DFT results

HSE run on Au2KPSe4 in I222, at p = 4.5 GPa finished: cell parameter a = 6.411 Å, b = 7.687 Å, unit cell dimension c = 7.931 Å, density ρ = 6.626 g/cc, nearest-neighbor distance averaged over all atoms = 2.400 Å, shortest bond length from P to its first coordination sphere = 2.209 Å
r²SCAN run on PbTa2 in I4/mmm, (110) biaxial strain, ε = -2.4% finished: cell parameter a = 3.564 Å, unit cell dimension c = 9.041 Å, density ρ = 16.47 g/cc, nearest-neighbor distance averaged over all atoms = 2.857 Å, shortest bond length from Pb to its first coordination sphere = 2.931 Å, maximum first-shell Pb–neighbour separation r_max = 3.016 Å
HSE run on GaNaAs in C2/m, (001) biaxial strain, ε = -3% finished: cell parameter a = 9.471 Å, b = 3.890 Å, unit cell dimension c = 7.477 Å, density ρ = 4.096 g/cc, nearest-neighbor distance averaged over all atoms = 2.615 Å, shortest bond length from As to its first coordination sphere = 2.495 Å
r²SCAN run on ordered Mg0.5Cd0.25Zn0.25Se in P-4m2, (110) biaxial strain, ε = +2% finished: cell parameter a = 4.167 Å, unit cell dimension c = 12.12 Å, density ρ = 4.284 g/cc, nearest-neighbor distance averaged over all atoms = 2.556 Å, shortest bond length from Cd to its first coordination sphere = 2.654 Å, maximum first-shell Cd–neighbour separation r_max = 2.654 Å
r²SCAN run on Ta5Al in Cmmm finished: cell parameter a = 4.520 Å, b = 13.62 Å, unit cell dimension c = 3.439 Å, density ρ = 14.62 g/cc, nearest-neighbor distance averaged over all atoms = 2.815 Å
r²SCAN run on GaAl3As3Sb in P3m1 finished: cell parameter a = 4.089 Å, unit cell dimension c = 13.50 Å, density ρ = 4.224 g/cc, nearest-neighbor distance averaged over all atoms = 2.486 Å
r²SCAN run on MgNaAs in R-3m finished: cell parameter a = 4.523 Å, unit cell dimension c = 23.47 Å, density ρ = 2.928 g/cc, nearest-neighbor distance averaged over all atoms = 2.758 Å
r²SCAN run on ordered Zn0.25Mg0.75S0.75Se0.25 in R3m, (11-20) biaxial strain, ε = +1.5% finished: cell parameter a = 4.032 Å, unit cell dimension c = 39.97 Å, density ρ = 2.813 g/cc, nearest-neighbor distance averaged over all atoms = 2.435 Å, shortest bond length from Se to its first coordination sphere = 2.526 Å, maximum first-shell Se–neighbour separation r_max = 2.594 Å